First-principles data

Crystal  System  Functional  Remark  Distance between Co and the closest atom [Å]
interstitial Co in amorphous ZrSiO4  charge 0, mean over cells' lowest sites  r²SCAN  this method missed its lab check; a learned potential made the glass; charge or spin leaves the guest in some cells  1.89